cubic TcMo (Pm-3m) by r2SCAN => formation energy 0.1 eV per atom